[DFT-HSE06] zinc-blende BN, N-on-B antisite, net magnetization 1 μB (q = +1), 0 μB (q = 0) (remark: such values missed their lab check): emission FWHM at 0 K for electron capture in charge state +1 = 0.71 eV, full width at half maximum of the emission band at 0 K for hole capture at charge 0 = 0.71 eV
[HISS] monoclinic ZrO₂ in #14, Pd-for-Zr substitution, net magnetization 1 μB (q = +1), 0 μB (q = 0) (remark: the same atoms are lower as another defect; the host also self-traps holes; such barriers missed their lab check, and real ones can be far lower): classical barrier to hole trapping by the defect in charge state 0, from configuration-coordinate curves = 0.00 eV, activation barrier for capture of a hole at charge 0, Marcus model = 0.00 eV
[r2SCAN+rVV10] Ta₃N₅ glass, reaction Ta-N + HCl → Ta-Cl + H-N of one molecule with one Ta-N bond, one representative bond of length 2.06 Å between the attacked Ta (bound to 5 N) and the departing N (bound to 4 Ta, at 100°, 112° and 134° to the bond) (remark: a learned potential made the glass; other bonds change too; the molecule splits at another bond first; the attacked bond doesn't fully break): ΔZPE of reaction (vs. free molecule + bare glass) = 0.18 eV
[ωB97M-V//ωB97X-D3(BJ)] gas-phase ion-pair formation e⁻ + Mn(iPr-amd)2 → Mn(iPr-amd)⁺ + iPr-amd⁻ + e⁻, iPr-amd: N,N'-diisopropylacetamidinato (remark: not checked against measurements): 0 K thermochemical limit for the reaction = 8.03 eV